First-principles data

| Formula | Case | Theory | Remark | Result |
|---|---|---|---|---|
| amorphous HfO2 with 6.7 OH per 100 Å² of surface | reaction [C6H6N]* + GaMe3 → Me* + [C6H6N]GaMe2 (GaMe3 = trimethylgallium) at a full inhibitor layer of aniline (bound by aniline + OH* → C6H6N* + H2O; 4.2 per nm²), 1.19 nm² cell, gas at 10 Pa | transition-state theory on HSE06-D3(BJ)//r2SCAN+rVV10 | not checked against measurements; from a constrained structure, not a true saddle; one patch of a glass that a learned potential made; with estimated vibrations | base-10 logarithm of the per-site net rate in s⁻¹ at 150 °C, assuming no competing reactions -18.8; base-10 logarithm of the per-site net rate in s⁻¹ at 250 °C, assuming no competing reactions -16.0; base-10 logarithm of the per-site net rate in s⁻¹ at 350 °C, assuming no competing reactions -14.1 |
| methylated amorphous SiO2 with 2.8 Si-CH3/nm² and 1.4 OH/nm² (model of SiOCH) | reaction O-H* + Ru(acac)3 → O-Ru(acac)2* + Hacac (Ru(acac)3 = tris(acetylacetonato)ruthenium) at a full inhibitor layer of (dimethylamino)trimethylsilane (bound by SiMe3(NMe2) + H* → SiC3H9* + C2H7N; 0.7 per nm²), 1.45 nm² cell, gas at 10 Pa | transition-state theory on HSE06-D3(BJ)//r2SCAN+rVV10 | not checked against measurements; an unconfirmed saddle; crowded by its periodic images; one patch of a glass that a learned potential made; the separated products may be too high; the slab may have a lower form; with estimated vibrations | base-10 logarithm of the per-site net rate in s⁻¹ at 150 °C, assuming no competing reactions -12.4; base-10 logarithm of the per-site net rate in s⁻¹ at 250 °C, assuming no competing reactions -10.9 |